DFT results

At the HSE06+BSE level, monoclinic Ge3HfO8 [P2, #3] shows a reflectance at 589 nm of 12.69 % and a refractive index at 589 nm of 2.107. At the r²SCAN level, monoclinic Al6La2Pd7Pt [Pm, #6] shows a reflectance at 589 nm of 65.69 %, a refractive index at 589 nm of 1.391, an extinction coefficient at 589 nm of 3.241, a refractive index at 193 nm of 1.546 and an extinction coefficient at 193 nm of 1.602. At the r²SCAN+D3(BJ) level, monoclinic ReS2Se2W [Cm, #8] shows a reflectance at 589 nm of 32.37 %, a refractive index at 589 nm of 3.499, an extinction coefficient at 589 nm of 0.673, a refractive index at 193 nm of 2.007 and an extinction coefficient at 193 nm of 2.322. At the LDA level, monoclinic Ag2CdS3SeSn [Cm, #8] shows a reflectance at 589 nm of 24.84 %, a refractive index at 589 nm of 2.748, an extinction coefficient at 589 nm of 0.759, a refractive index at 193 nm of 2.178 and an extinction coefficient at 193 nm of 1.855.